{"formula": "rhombohedral ordered AlP₀.₄Sb₀.₆", "sg": "#160", "case": "neutral missing antimony atom (VSb) (site 1 of 3), calculated in a cell of 70 atoms", "xc": "r²SCAN", "remark": "doubtful: the moment doesn't fit the electron count, so bands are partly filled on this k-mesh", "calculated maximum gap around the Fermi energy [eV]": 0.529, "calculated E_gap (HOMO-LUMO) [eV]": 0.000}